First-principles data

compound, space group, method, result
CaEu2O3, "C2/c, No. 15", PBE+U, a 6.215 Å; length of lattice vector b 10.76 Å; lattice constant c 6.191 Å; β angle of the conventional unit cell 109.3 °
GaAlN2, P3m1, DFT-LDA, a 3.124 Å; lattice constant c 5.061 Å; density ρ 4.842 g/cm3; nearest-neighbor distance averaged over all atoms 1.896 Å; shortest bond length from Al to its first coordination sphere 1.887 Å; distance from aluminum to the furthest atom in its first coordination sphere 1.893 Å